Calculations on Ge<sub>2</sub>N<sub>8</sub>Si<sub>3</sub>Zr (C2/m) with AM05 (remark: doubtful: it includes the strain energy of another functional's geometry) yield a mixing energy relative to Ge<sub>3</sub>Si<sub>3</sub>N<sub>8</sub> and Zr<sub>3</sub>Si<sub>3</sub>N<sub>8</sub> in the R-3m structure of 69.64 meV/atom.